First-principles data

r2SCAN+SOC predicts that the point defect Pb_As in La2AsTe in No. 166 (14.3% Pb-doped) has a N(E) within ~0.4 eV of E_F of 0.405 states/eV per atom.

r2SCAN+SOC predicts that Nb substituting for Ti (3-fold site) in Ti4GaC3 in P63/mmc (12.5% Nb) has a N(E) within ~0.4 eV of E_F of 0.275 states/eV per atom.

rev-vdW-DF2 predicts that ordered PtS0.2Se1.6Te0.2 in No. 156 has a N(E) within ~0.4 eV of E_F of 0.276 states/eV per atom.

GGA-PBEsol gives a neutral Zn-on-Si antisite (site 2 of 3) in Ru6ZnSi5 in C2/m (24-atom cell) a N(E) within ~0.4 eV of E_F of 0.478 states/eV per atom.

mBEEF predicts that Ca2Rh4InGa3 in C222 has a N(E) within ~0.4 eV of E_F of 0.387 states/eV per atom.

GFN1-xTB (tight binding) predicts that the point defect Va_Ge× (site 5 of 11) in SnGe11 in No. 6 (24-atom supercell) has a N(E) within ~0.4 eV of E_F of 0.331 states/eV per atom.

LDA gives the point defect Si_Au in Au (gold) (1/27 substitution) a N(E) within ~0.4 eV of E_F of 0.330 states/eV per atom.

GGA-PBEsol predicts that Cu substituting for Al (11-fold site) in Ni6ZnAl8 in R-3 (1 in 16) has a N(E) within ~0.4 eV of E_F of 0.386 states/eV per atom.

GAM predicts that the point defect Se_S in Sc2S in No. 186 (1/8 substitution) has a N(E) within ~0.4 eV of E_F of 0.982 states/eV per atom.

GGA-PBEsol gives Sn substituting for Co in fluorite-type CoSi2 in Fm-3m (1 in 8) a N(E) within ~0.4 eV of E_F of 0.228 states/eV per atom.

r²SCAN predicts that AuPd2Pt9 in No. 123 has a N(E) within ~0.4 eV of E_F of 1.404 states/eV per atom.

GGA-PBEsol gives the point defect Ga_Te× (site 1 of 6) in GaIn6Te6Se in No. 8 (42-atom supercell) a N(E) within ~0.4 eV of E_F of 0.355 states/eV per atom.

SG4 gives Cd substituting for Sn (next to 6 In and 6 Sn) in In7Sn5 in Pmm2 (1 in 15) a N(E) within ~0.4 eV of E_F of 0.457 states/eV per atom.

GGA-PBEsol predicts that the point defect Cd_Ga in L12 Ga3Sc in No. 221 (1/24 substitution) has a N(E) within ~0.4 eV of E_F of 0.343 states/eV per atom.

r2SCAN+rVV10 gives Hf3Te2 in No. 139 a N(E) within ~0.4 eV of E_F of 0.478 states/eV per atom.

r²SCAN predicts that Se substituting for C (next to 4 Mo and 2 W) in WMoC2 in Imm2 (1 in 16) has a N(E) within ~0.4 eV of E_F of 0.171 states/eV per atom.